formula & case & theory & remark & result \\
\hline
H at the Σ9 (221)[1-10] symmetric tilt grain boundary in bcc W & one solute atom per 0.90 nm² & DFT (r2SCAN) & only its sign was checked against measurements & free-surface minus interface segregation energy per solute atom (Rice-Wang, negative = embrittling), with the most stable site on either fracture surface -1.03 eV; ΔW_sep (solute at its lowest-energy fracture-surface site) -0.18 J/m² \\
Au at the coincidence interface of Cu(111) with Ta-terminated WC-type TaN(0001) & one solute atom per 0.66 nm², matched at 4:3 surface cells, rotated by 30°, TaN strained by -0.6% and -0.6% & DFT (r2SCAN) & this method missed its lab check; an idealized interface, with no sites tried inside the TaN; the host has moments that may be an artifact; the conductor would break within itself first & change in ideal work of separation per segregant atom, Rice-Wang thermodynamic model, segregant on the TaN fracture surface (negative if embrittling) -1.01 eV; W_sep(segregated) − W_sep(clean) per unit area, solute on the TaN fracture surface -0.24 J/m² \\